Calculated properties

Crystal  Space group  Functional  Optical dielectric constant calculated with r2SCAN  experiment
Tl$_{2}$HgCdInTa$_{3}$O$_{14}$  C2/c, no. 15  DFT-r2SCAN  5.65  -
LiCoC$_{4}$O$_{4}$  P$\bar{4}$3m, no. 215  DFT-r2SCAN  2.52  -
GeSiO4  P3121  DFT-r2SCAN  2.63  -
Al$_{3}$TaN$_{4}$  P6$_{3}$/mmc, no. 194  DFT-r2SCAN  7.56  -
Ag$_{3}$SBr  Cmcm, no. 63  DFT-r2SCAN  6.48  -
chalcopyrite ZnSiAs2  I-42d  DFT-r2SCAN  10.98  electronic permittivity = 10.475 (along c)
Li$_{3}$Ca$_{2}$PN$_{4}$  C2/m, no. 12  DFT-r2SCAN  4.69  -
orthorhombic BaTiN2  Pbca, orthorhombic  DFT-r2SCAN  5.99  -
MgZn$_{3}$TeS$_{3}$  P3m1, no. 156  DFT-r2SCAN  5.57  -
CuZnBeAlTe$_{4}$  I$\bar{4}$, no. 82  DFT-r2SCAN  7.94  -
LuNb3O6  P6322  DFT-r2SCAN  8.44  -
CsAgZrS$_{3}$  Cmcm, no. 63  DFT-r2SCAN  6.57  -
CaZrN$_{2}$  I4$_{1}$/amd, no. 141  DFT-r2SCAN  9.76  -
RaHfN$_{2}$  Pbca, no. 61  DFT-r2SCAN  5.90  -
Al$_{7}$P$_{5}$Se$_{3}$  P3m1, no. 156  DFT-r2SCAN  6.85  -
LiYSnWO$_{6}$  P2$_{1}$, no. 4  DFT-r2SCAN  5.21  -